Relaxed structures from a DFT study of In on Al's site near the interface of amorphous Al2O3 on amorphous In3GaZn2O8

They can include metastable forms and reference structures, such as a clean host or a free molecule. Learned potentials proposed many of the starting structures, and made any amorphous part.

A periodic cell (Al51Ga10In31O158Zn20), relaxed in HSE06:
270
Lattice="11 0 0 0 11 0 0 0 26.1985" pbc="T T T"
O 0.264 10.045 0.246
O 7.5 9.454 0.286
In 8.205 3.53 0.414
O 5.414 7.143 0.459
In 2.528 3.743 0.693
Zn 6.869 0.226 0.789
Zn 3.576 0.329 0.772
O 9.156 5.19 1.042
Ga 5.681 5.3 1.023
O 5.979 3.252 1.146
In 9.349 9.085 1.112
In 3.392 7.445 1.18
O 1.238 7.714 1.203
O 3.818 5.22 1.446
In 0.032 6.004 1.437
Zn 0.029 2.386 1.647
O 9.16 2.261 1.715
O 3.237 9.669 1.777
O 3.276 2.024 1.931
Zn 1.299 9.718 1.981
O 1.003 3.964 2.292
O 5.828 0.143 2.432
O 9.432 7.482 2.43
O 0.846 0.779 2.603
O 8.838 10.499 2.606
O 6.47 5.732 2.724
In 5.344 2.142 2.768
Zn 8.412 5.732 2.755
O 3.912 7.265 3.192
Zn 4.134 5.178 3.445
Ga 10.302 0.074 3.545
Ga 2.333 1.531 3.497
Zn 8.862 2.716 3.548
O 0.553 6.492 3.636
In 4.237 9.455 3.606
O 0.226 9.432 3.665
O 7.145 1.968 3.947
O 9.413 4.504 4.032
Ga 10.189 7.726 4.133
O 4.729 3.504 4.183
O 6.119 8.949 4.2
In 7.244 10.714 4.16
O 3.503 0.343 4.315
In 0.633 4.429 4.33
Zn 2.297 7.092 4.331
O 10.024 1.493 4.624
In 6.412 6.926 4.596
O 2.659 5.26 4.845
O 1.76 2.579 4.899
O 8.52 7.15 5.015
O 2.922 8.696 5.246
Zn 1.166 9.486 5.409
In 6.301 2.886 5.621
O 8.819 10.184 5.596
O 6.842 5.003 5.67
O 10.824 8.095 5.912
O 6.343 0.505 5.998
Zn 4.321 0.515 6.061
In 8.944 4.985 6.07
In 3.102 3.888 6.24
O 0.095 4.858 6.299
O 5.154 6.944 6.273
In 9.148 1.057 6.496
Zn 1.154 1.595 6.542
O 4.507 2.4 6.614
O 8.101 2.956 6.753
In 8.875 8.417 6.847
O 1.151 10.663 6.886
Zn 0.358 6.574 7.085
In 3.881 8.256 7.131
Zn 5.852 5.472 7.31
O 10.587 2.053 7.5
O 9.333 6.418 7.647
O 4.321 10.283 7.601
O 2.118 2.826 7.766
O 1.779 7.763 7.87
O 7.171 8.746 7.974
In 6.442 10.761 8.005
O 4.16 4.716 8.076
Ga 0.927 9.47 8.235
O 8.364 0.556 8.405
In 4.005 2.532 8.703
O 10.177 9.142 8.789
O 5.961 1.718 8.921
In 7.781 2.78 8.855
O 6.816 4.821 8.913
In 0.363 3.014 9.12
O 4.382 8.023 9.218
Zn 8.625 5.594 9.258
O 9.431 3.844 9.719
Zn 2.252 7.521 9.822
O 1.829 9.638 9.843
In 6.554 8.148 9.875
In 3.969 10.084 9.853
O 3.296 1.035 9.95
In 4.793 5.218 10.039
In 9.272 0.1 10.196
O 6.08 10.177 10.179
O 10.895 1.304 10.332
Ga 10.131 8.064 10.34
O 1.798 3.784 10.393
O 8.485 7.204 10.406
O 0.501 6.919 10.626
Zn 1.552 0.451 10.651
O 4.596 3.266 10.702
Zn 5.952 1.644 10.914
O 7.972 1.689 10.889
O 3.19 6.334 11.043
O 5.99 6.505 11.127
O 9.83 9.524 11.516
Ga 2.971 2.846 11.577
In 1.398 5.353 11.845
In 9.211 2.979 11.893
O 3.734 9.527 12.007
Zn 7.847 6.428 12.156
O 2.123 1.362 12.289
In 4.48 7.474 12.291
O 10.841 4.01 12.429
O 7.964 4.569 12.623
O 5.347 1.222 12.673
O 6.235 8.538 12.704
O 2.916 4.18 12.836
Zn 5.526 10.331 12.77
O 10.05 1.421 13.295
Ga 9.932 8.977 13.297
O 8.704 7.594 13.505
Ga 0.868 1.453 13.588
O 0.636 8.4 13.726
In 2.481 9.448 13.654
O 0.875 5.701 13.988
O 3.419 7.526 14.008
Ga 5.921 2.038 14.183
O 5.689 3.883 14.245
Al 10.987 4.226 14.153
Al 7.516 4.213 14.286
O 7.731 2.416 14.414
Zn 3.858 4.482 14.389
O 1.376 10.967 14.548
In 7.14 8.536 14.579
O 1.002 2.905 14.702
O 6.355 10.473 14.653
O 9.434 9.952 14.805
Al 0.762 7.11 14.943
O 9.49 4.468 15.073
In 9.168 1.096 15.198
O 7.309 5.697 15.354
O 3.075 9.381 15.718
O 10.217 7.281 15.847
O 5.283 1.595 15.911
O 4.08 5.79 15.924
Al 9.002 5.981 15.931
Al 3.651 7.64 15.86
O 5.636 7.698 15.939
O 1.937 6.886 16.205
Al 6.16 0.08 16.272
O 3.06 3.555 16.255
Al 9.774 8.989 16.292
Al 1.852 10.543 16.256
Al 5.8 5.881 16.399
Al 1.284 2.651 16.461
O 10.461 2.058 16.631
O 8.083 8.51 16.598
Al 2.402 5.208 16.698
O 7.845 0.4 16.756
O 2.141 1.167 16.828
Al 4.591 2.903 16.929
O 0.302 9.746 16.907
O 0.692 4.324 16.986
O 5.79 4.208 17.214
Al 9.849 3.606 17.288
O 5.488 9.877 17.364
O 8.959 5.193 17.513
Al 6.535 8.337 17.457
O 8.117 2.891 17.662
O 6.688 6.443 17.935
O 3.858 7.774 17.9
Al 7.357 4.446 18.037
O 2.583 10.298 18.197
Al 7.928 1.271 18.289
O 4.243 2.09 18.427
O 2.552 5.309 18.447
Al 4.088 9.444 18.355
Al 0.832 9.638 18.643
Al 2.608 1.184 18.659
O 1.451 2.567 18.759
Al 2.702 6.969 18.977
O 6.481 0.706 19.137
O 10.26 3.514 19.108
Al 1.114 4.366 19.073
O 1.322 8.029 19.146
O 6.825 8.627 19.217
O 10.129 9.107 19.225
O 9.331 0.928 19.301
O 0.076 5.779 19.445
O 0.725 0.197 19.544
Al 10.898 1.862 19.477
Al 7.255 6.943 19.589
O 7.674 4.541 19.787
Al 9.478 5.032 19.888
Al 10.661 7.466 19.875
Al 5.087 1.613 19.95
O 8.929 6.799 19.966
O 4.537 9.568 20.087
Al 9.485 10.401 20.206
Al 6.343 10.067 20.3
O 3.34 0.995 20.368
O 3.277 6.707 20.61
O 6.087 6.22 20.697
O 1.735 4.256 20.899
O 5.886 2.913 20.983
O 7.971 10.332 21.022
O 0.375 1.891 21.247
Al 6.48 4.573 21.158
Al 0.893 0.191 21.41
O 5.567 0.483 21.384
Al 3.763 10.582 21.413
O 2.057 9.892 21.522
O 9.81 4.67 21.601
O 0.067 7.496 21.607
Al 2.767 5.44 21.698
In 4.876 7.498 21.693
O 10.368 10.393 21.724
O 6.233 8.959 21.982
Al 1.272 3.069 22.109
Al 6.47 1.766 22.322
O 4.121 4.624 22.41
Al 1.596 8.179 22.428
Al 0.003 5.809 22.487
Al 7.617 9.728 22.636
O 8.132 2.367 22.725
O 7.205 4.885 22.803
O 1.72 6.301 22.824
O 3.361 8.369 22.811
Al 8.862 4.163 23.027
O 2.631 2.351 23.052
O 0.512 4.013 23.344
O 3.961 10.956 23.251
Al 10.433 10.055 23.441
O 0.91 0.373 23.455
O 8.947 8.962 23.498
O 7.026 0.17 23.587
Al 4.003 3.353 23.555
O 5.497 2.391 23.702
O 9.702 5.918 23.724
O 5.095 6.707 23.788
Al 2.561 0.769 23.863
O 0.655 8.801 23.907
Al 6.508 5.792 24.176
Al 8.474 1.53 24.277
Al 4.04 8.001 24.348
Al 5.373 10.879 24.321
Al 9.183 7.421 24.413
O 9.765 0.354 24.597
O 9.304 3.386 24.666
O 7.496 7.129 24.852
O 5.299 9.19 24.87
Al 0.051 3.791 25
O 3.917 3.363 25.343
Al 0.471 0.571 25.394
O 2.292 0.495 25.543
O 6.44 4.638 25.511
O 2.719 7.989 25.457
Al 5.626 2.628 25.589
O 7.394 1.827 25.665
Al 0.918 8.388 25.669
O 5.141 0.794 25.837
O 10.176 7.747 25.823
Al 6.475 8.236 25.802
O 0.458 2.288 25.893
O 0.954 4.918 26.005

A periodic cell (Al51Ga10In31O158Zn20, charge -1, net moment 1 μB), relaxed in HSE06:
270
Lattice="11 0 0 0 11 0 0 0 26.1985" pbc="T T T"
O 0.269 10.052 0.229
O 7.505 9.463 0.267
In 8.191 3.542 0.416
O 5.404 7.151 0.437
In 2.526 3.745 0.689
Zn 6.888 0.239 0.79
Zn 3.578 0.333 0.772
O 9.157 5.203 1.018
Ga 5.674 5.306 1.014
O 5.971 3.251 1.131
In 9.349 9.087 1.11
In 3.381 7.451 1.177
O 1.227 7.718 1.19
O 3.812 5.227 1.432
In 0.038 5.995 1.443
Zn 0.021 2.384 1.647
O 9.15 2.271 1.706
O 3.233 9.67 1.765
O 3.264 2.028 1.919
Zn 1.294 9.725 1.98
O 0.992 3.971 2.278
O 5.825 0.153 2.409
O 9.428 7.484 2.423
O 0.837 0.778 2.596
O 8.834 10.512 2.587
O 6.469 5.733 2.7
Zn 8.411 5.737 2.743
In 5.337 2.146 2.763
O 3.9 7.266 3.186
Zn 4.131 5.187 3.443
Ga 2.326 1.53 3.493
Zn 8.854 2.72 3.546
Ga 10.29 0.07 3.553
O 0.548 6.491 3.627
In 4.225 9.451 3.608
O 0.219 9.431 3.659
O 7.138 1.969 3.942
O 9.407 4.511 4.02
Ga 10.185 7.724 4.131
O 4.726 3.511 4.171
O 6.119 8.947 4.17
In 7.233 10.717 4.154
O 3.504 0.347 4.305
In 0.626 4.426 4.329
Zn 2.289 7.093 4.341
O 10.022 1.504 4.618
In 6.41 6.927 4.595
O 2.65 5.26 4.835
O 1.754 2.58 4.895
O 8.52 7.151 5.011
O 2.917 8.699 5.248
Zn 1.16 9.488 5.41
In 6.291 2.891 5.619
O 8.826 10.188 5.574
O 6.833 5.007 5.664
O 10.824 8.092 5.91
O 6.336 0.501 5.996
Zn 4.312 0.514 6.061
In 8.937 4.99 6.065
In 3.093 3.901 6.246
O 0.086 4.856 6.298
O 5.154 6.957 6.277
In 9.136 1.062 6.488
Zn 1.153 1.593 6.54
O 4.495 2.401 6.608
O 8.097 2.962 6.75
In 8.869 8.423 6.842
O 1.153 10.661 6.891
Zn 0.351 6.572 7.093
In 3.871 8.259 7.144
Zn 5.849 5.482 7.312
O 10.584 2.033 7.508
O 9.329 6.426 7.649
O 4.309 10.293 7.616
O 2.108 2.83 7.769
O 1.769 7.761 7.887
O 7.17 8.761 7.981
In 6.433 10.768 8.011
O 4.157 4.716 8.077
Ga 0.921 9.469 8.242
O 8.353 0.571 8.405
In 3.999 2.534 8.7
O 10.169 9.153 8.809
O 5.95 1.719 8.925
In 7.778 2.784 8.854
O 6.814 4.823 8.918
In 0.353 3.017 9.114
O 4.374 8.027 9.238
Zn 8.621 5.601 9.258
O 9.431 3.852 9.735
Zn 2.254 7.515 9.835
In 6.549 8.147 9.877
O 1.818 9.648 9.855
In 3.954 10.099 9.859
O 3.269 1.059 9.971
In 4.798 5.222 10.038
In 9.256 0.089 10.196
O 6.066 10.178 10.217
O 10.86 1.329 10.368
O 1.778 3.772 10.409
O 8.489 7.2 10.425
Ga 10.134 8.063 10.354
Zn 1.516 0.452 10.658
O 4.596 3.269 10.709
O 0.507 6.921 10.659
Zn 5.952 1.674 10.921
O 7.965 1.698 10.904
O 3.19 6.321 11.057
O 5.998 6.495 11.152
O 9.843 9.519 11.541
Ga 2.965 2.817 11.563
In 9.236 2.975 11.886
In 1.398 5.339 11.859
O 3.733 9.515 12.01
Zn 7.848 6.421 12.168
O 2.114 1.341 12.302
In 4.482 7.467 12.294
O 10.831 4.027 12.485
O 5.335 1.209 12.673
O 7.988 4.565 12.675
O 6.239 8.534 12.725
Zn 5.545 10.324 12.707
O 2.898 4.143 12.839
O 10.056 1.432 13.329
Ga 9.941 8.957 13.309
O 8.708 7.576 13.536
Ga 0.876 1.443 13.611
In 2.485 9.441 13.653
O 0.642 8.385 13.756
O 0.911 5.682 14.038
O 3.421 7.52 14.015
Ga 5.916 1.973 14.201
O 5.647 3.83 14.249
Al 0.019 4.21 14.207
Al 7.429 4.178 14.283
Zn 3.824 4.442 14.396
O 7.717 2.406 14.452
In 7.153 8.566 14.581
O 1.377 10.948 14.56
O 1.032 2.881 14.738
O 6.37 10.507 14.653
O 9.432 9.94 14.815
Al 0.775 7.101 14.972
In 9.181 1.095 15.217
O 9.588 4.419 15.241
O 7.322 5.634 15.38
O 3.096 9.376 15.722
O 5.286 1.579 15.942
O 4.086 5.78 15.918
O 10.225 7.269 15.872
Al 3.663 7.634 15.855
O 5.653 7.683 15.931
Al 9.007 5.971 15.965
O 1.953 6.893 16.234
Al 6.177 0.074 16.288
O 3.074 3.547 16.271
Al 9.782 8.98 16.299
Al 1.866 10.529 16.258
Al 5.799 5.87 16.407
Al 1.304 2.638 16.505
O 8.09 8.497 16.605
O 10.482 2.041 16.665
Al 2.42 5.207 16.704
O 7.863 0.387 16.77
O 2.164 1.148 16.835
Al 4.596 2.891 16.947
O 0.313 9.736 16.908
O 0.724 4.331 17.001
Al 9.854 3.637 17.211
O 5.784 4.202 17.234
O 5.501 9.863 17.364
Al 6.539 8.322 17.458
O 8.122 2.897 17.634
O 8.957 5.219 17.568
O 6.679 6.443 17.939
O 3.88 7.764 17.903
Al 7.359 4.438 18.043
O 2.594 10.279 18.202
Al 7.937 1.284 18.287
O 4.239 2.079 18.442
Al 4.1 9.434 18.352
O 2.572 5.308 18.453
Al 0.841 9.637 18.642
Al 2.602 1.165 18.67
O 1.464 2.57 18.732
Al 1.11 4.371 19.047
Al 2.707 6.97 18.97
O 6.487 0.712 19.13
O 10.267 3.522 19.073
O 1.326 8.027 19.142
O 6.831 8.624 19.218
O 10.135 9.115 19.224
O 9.335 0.933 19.302
Al 10.898 1.873 19.442
O 0.082 5.788 19.434
O 0.747 0.212 19.517
Al 7.256 6.939 19.592
O 7.668 4.532 19.791
Al 9.479 5.033 19.85
Al 10.662 7.469 19.869
Al 5.087 1.607 19.955
O 8.93 6.803 19.962
O 4.543 9.566 20.083
Al 9.482 10.406 20.201
Al 6.346 10.063 20.297
O 3.332 0.988 20.381
O 3.277 6.717 20.607
O 6.084 6.215 20.693
O 1.734 4.259 20.884
O 5.885 2.906 20.984
O 7.972 10.336 21.019
O 0.379 1.898 21.218
Al 6.473 4.567 21.158
Al 0.905 0.202 21.392
O 5.57 0.475 21.377
Al 3.761 10.569 21.414
O 2.052 9.883 21.502
O 9.809 4.677 21.576
O 0.067 7.502 21.599
Al 2.767 5.44 21.681
In 4.878 7.493 21.695
O 10.377 10.405 21.707
O 6.241 8.952 21.973
Al 1.265 3.075 22.094
Al 6.475 1.757 22.323
O 4.129 4.63 22.387
Al 1.598 8.183 22.418
Al 0 5.813 22.468
Al 7.615 9.734 22.634
O 8.136 2.37 22.711
O 7.204 4.889 22.796
O 1.72 6.3 22.809
O 3.365 8.379 22.806
O 2.63 2.369 23.039
Al 8.867 4.174 23.009
O 3.957 10.963 23.242
O 0.498 4.014 23.33
O 0.92 0.384 23.431
Al 10.441 10.066 23.425
Al 4.007 3.365 23.542
O 8.953 8.972 23.482
O 7.017 0.176 23.573
O 5.497 2.398 23.691
O 9.697 5.927 23.702
O 5.09 6.705 23.778
Al 2.564 0.789 23.855
O 0.659 8.81 23.892
Al 6.508 5.798 24.17
Al 8.493 1.56 24.274
Al 4.039 8.001 24.346
Al 5.37 10.883 24.316
Al 9.181 7.43 24.399
O 9.773 0.367 24.576
O 9.3 3.393 24.652
O 7.492 7.142 24.833
O 5.299 9.193 24.855
Al 0.048 3.796 24.993
O 3.916 3.373 25.326
Al 0.475 0.577 25.388
O 2.713 7.99 25.446
O 2.295 0.512 25.532
O 6.439 4.646 25.501
Al 5.621 2.628 25.58
O 7.396 1.834 25.651
Al 0.913 8.394 25.66
O 5.137 0.8 25.823
O 10.171 7.761 25.803
Al 6.475 8.244 25.796
O 0.447 2.292 25.883
O 0.956 4.922 25.988
